Calculated properties

r2SCAN meta-GGA gives a neutral S-on-Se antisite (site 2 of 2) in La4IrSe2S [P2/m] (32-atom cell, from the pure elements) an E$_{form}$ of -0.2 eV. DFT-LDA gives Al$_2$InAs$_2$Sb [I-4m2, tetragonal] a hole conductivity effective mass (directional harmonic mean) of 0.117 m₀. DFT-LDA gives a nanosheet of SnHfS$_2$Te$_2$ [P2/m, monoclinic] (2-layer) a D(E) averaged from about 0.2 eV below to about 0.2 eV above E$_F$ of 0.161 states/eV per atom. r2SCAN+rVV10 predicts that a Bi-on-Sn substitution in SnZr$_3$O$_8$ [P-43m, cubic] (1/4 substitution) has a total spin moment per cell of 1 μ_B and a maximum local spin moment of 0.155 μ_B. HSE06+D3 predicts that a nanosheet of InSbSe$_3$ [Cmc2$_1$, orthorhombic] (2-layer) has an energy of cleavage of 0.2 J m-2. r2SCAN+SOC gives a vanadium-on-W substitution (6-fold site) in Mo$_4$W$_2$C$_5$Si [P3m1, trigonal] (25% V-doped) a D(E) averaged from about 0.4 eV below to about 0.4 eV above E$_F$ of 0.373 states/eV per atom. HSE06 hybrid DFT predicts that zircon-type CrLuO$_4$ has a maximum local spin moment of 0.863 μ_B. r2SCAN meta-GGA gives Pt$_9$Hf$_2$Sc [P4/mmm, tetragonal] a D(E) averaged from about 0.4 eV below to about 0.4 eV above E$_F$ of 0.343 states/eV per atom. r2SCAN meta-GGA predicts that Rh$_2$Ir [I4$_1$/amd, tetragonal] has a lattice parameter a of 3.815 Å, a c of 22.87 Å, a crystallographic density D$_x$ of 15.89 g cm⁻³, a nearest-neighbor distance averaged over all atoms of 2.683 Å and a smallest interatomic separation of 2.676 Å. HSE06 hybrid DFT gives NiTiSc [Pnma, orthorhombic] (remark: doubtful: it includes the strain energy of another functional's geometry) an E$_{form}$ of -0.4 eV/atom. MACE-MPA-0 (machine-learned potential) predicts that Ga$_4$WCrTi$_4$ [P4/m, tetragonal] has a volume per atom of 16 Å^3/atom. r2SCAN meta-GGA gives a neutral vacancy on the Ti sublattice (site 2 of 3) in Ti$_5$HfN$_4$ [P-1, triclinic] (30-site supercell, all Δμ = 0 relative to the elemental phases) an E$_{form}$ of 3.1 eV.